{"compound": "ReMnGe2", "space_group": "P21, monoclinic", "method": "r2SCAN", "ρ_calc [g/cc]": 10.94, "E_compound − E_competing phases [meV atom⁻¹]": 46, "cohesion energy [eV per atom]": 4.66, "density of states at the Fermi level [per eV per atom]": 0.38}
{"compound": "Cs8MoAs14O4", "space_group": "C2, monoclinic", "system": "(103) facet", "method": "r2SCAN+rVV10", "surface formation energy [J/m2]": 0.2}
{"compound": "Ba4ZnScOsMoO12", "space_group": "Pmmn, orthorhombic", "method": "r2SCAN+U+rVV10", "ρ_calc [g/cc]": 7.08, "E_compound − E_competing phases [meV atom⁻¹]": 6}
{"compound": "Y2Fe3CoSi4", "space_group": "P-4m2, tetragonal", "method": "r2SCAN", "formation energy from the elements [eV per atom]": -0.6}
{"compound": "MnV11N6H2", "space_group": "Pm, monoclinic", "method": "r2SCAN", "volume per atom [Å^3/atom]": 9}
{"compound": "Mg3Sb2", "space_group": "P-3m1", "method": "r2SCANh", "calculated direct band gap [eV]": 2.16, "calculated E_gap with SO coupling [eV]": 0.83, "ρ_calc [g/cc]": 4.03, "E_compound − E_competing phases [meV atom⁻¹]": 21, "experimental value": "band gap = 0.82 eV (hexagonal), density = 4.088 g/cm³ (α)"}
{"compound": "Zr2WN4", "space_group": "C2/m", "method": "r2SCAN", "calculated VBM–CBM gap [eV]": 0.0}
{"compound": "face-centered cubic gold", "system": "(211) facet", "method": "r2SCAN", "surface formation energy [J/m2]": 1.0, "experimental value": "Au (Fm-3m): mean surface energy = 1.35 J/m²"}
{"compound": "BNO4", "space_group": "Cc", "method": "r2SCAN+rVV10", "formation energy from the elements [eV per atom]": -1.2}
{"compound": "Ga2Ge7", "space_group": "P-3m1, trigonal", "method": "r2SCAN", "formation energy from the elements [eV per atom]": 0.0}
{"compound": "GeSi2N4", "space_group": "Cc", "method": "r2SCAN", "magnetic moment per atom [μB/atom]": 0.0}
{"compound": "CaTiO3", "space_group": "R-3", "method": "r2SCAN", "magnetic moment per atom [μB/atom]": 0.0}
{"compound": "Li6LaAs3", "space_group": "P1", "method": "r2SCAN", "magnetic moment per atom [μB/atom]": 0.0}
{"compound": "AgHf2BO6", "space_group": "P-1, triclinic", "method": "r2SCAN", "volume per atom [Å^3/atom]": 13}
{"compound": "CuNi2O4", "space_group": "C2/c, monoclinic", "method": "HSE06", "calculated VBM–CBM gap [eV]": 1.8}
{"compound": "TaMoO", "space_group": "P21/c, monoclinic", "method": "r2SCAN", "magnetic moment per atom [μB/atom]": 0.0}